Simulation summary

ZnGa2TeSe3 (P1) was studied in hybrid DFT (HSE06), where its calculated band gap equals 2.19 eV.
Within GW (G0W0 from r2SCAN), ordered WSe₀.₅S₁.₅ (P-6m2) (start: r²SCAN) is found to have a calculated band gap of 1.48 eV.
the barium vanadium oxide Ba₃V₄O₁₃ (C2/c) was studied in hybrid DFT (HSE06), where its calculated band gap equals 4.57 eV.
Ca₈Ga₁₂O₂₇ (R3m) (start: r²SCAN) was studied in GW (G0W0 from r2SCAN), where its calculated band gap equals 5.61 eV.
the barium tantalum selenide Ba₄Ta₂Se₉ (C2/c) was studied in G0W0 with spin-orbit coupling, where its calculated band gap equals 1.99 eV.
PdRb₂Cs₂Te₂Cl₂ (Cmmm) was studied in DD-r2SCANH with spin-orbit coupling, where its calculated band gap equals 1.80 eV.
Experiment gives FeAgSe2 (I-42d) a band gap of 0.23 eV (chalcopyrite). chalcopyrite FeAgSe₂ (I-42d) was studied in hybrid DFT (HSE06), where its calculated band gap equals 1.69 eV.
the strontium copper molybdenum oxide Sr₃Cu₂Mo₄O₁₆ (P-1) was studied in hybrid DFT (HSE06), where its calculated band gap equals 2.64 eV.
Within DFT (r2SCAN), Ca₂PtGa₃ intermetallic (Cm) is found to have a calculated band gap of 0.00 eV.
Within hybrid DFT (HSE06), the platinum titanium oxide PtTi₂O₆ (P4₂/mnm) is found to have a calculated band gap of 2.17 eV.
Within hybrid DFT (HSE06), AgThCsPo₃ (Cmmm) is found to have a calculated band gap of 1.48 eV.
Ag2CdSnS4 (I-4) was studied in DD-r2SCANH with spin-orbit coupling, where its calculated band gap equals 1.69 eV.
Within DFT (r2SCAN), AlScCaSiO₆ (P2₁/c) is found to have a calculated band gap of 5.56 eV.
Within r2SCAN+rVV10, CsHf₈Zn₂Bi₄ intermetallic (P4/mmm) is found to have a calculated band gap of 0.00 eV.
Al₂In₃Cu₃As₂Se₆ (I-43m) was studied in r2SCAN+rVV10, where its calculated band gap equals 0.59 eV.
Within hybrid DFT (HSE06), Y₄CaSi₃O₁₃ (P-3) is found to have a calculated band gap of 6.50 eV.